First-principles data

fluorinated α-Al2O3(0001) with 10.2 F/nm², ligand transfer F* + Zn(CH3)2 → CH3* + ZnF(CH3), which hands CH3 to a top Al atom (originally bonded to 2 O and 2 F), 1.37 nm² cell by r2SCAN+rVV10 (remark: not checked against measurements; the starting site has a lower form) => initial-state adsorption energy E_ads (negative values indicate binding) -0.69 eV, ΔEr from isolated reactants to desorbed products 0.56 eV, reaction energy before product desorption, relative to the separated reactants -0.63 eV, product desorption energy 1.20 eV
FSG dielectric (SiOF) with [F] = 7 at.% (Si36F8O68), one NH3 molecule, at one cell's bottleneck, in a ring of 10 Si and 10 O atoms, centred 2.28 Å from the nearest atom of the undisturbed glass, closest contact H to O 2.07 Å by transition-state theory on r2SCAN+rVV10 (remark: not checked against measurements; the glass is a bond-switching model; uncertain by an order of magnitude or more; a real film may be far more permeable) => base-10 logarithm of the gas permeability of that cell in mol/(m·s·Pa) at 200 °C in the dilute limit -17.1, base-10 logarithm of the gas permeability of that cell in mol/(m·s·Pa) at 400 °C in the dilute limit -16.4, base-10 logarithm of the gas permeability of that cell in mol/(m·s·Pa) at 900 °C in the dilute limit -15.6
an extra Ti atom in fluorosilicate glass (SiOF) with 7% F, charge +2, Fermi level at mid-gap, mean over cells' lowest sites by r2SCAN+rVV10 on r2SCAN geometries (remark: not checked against measurements; the glass is a bond-switching model) => incorporation energy with respect to bulk Ti 1.24 eV, solution energy referenced to the isolated Ti atom -3.63 eV
Ga-Zn-O in the amorphous phase (Ga:Zn at. ratio 2:1), O atom (bonded to 3 Ga; 2.70 Å from the defect) at an O vacancy (charge +2; the missing O was bonded to 2 Ga and 1 Zn; nearest metals Ga at 1.9 Å, Ga at 2.1 Å, Zn at 2.5 Å, Ga at 3.4 Å and Ga at 3.5 Å) by HSE06 on r2SCAN geometries (remark: such values missed their lab check; a learned potential made the glass) => ¹⁷O quadrupole coupling C_Q (eQV_zz/h) 4.33 MHz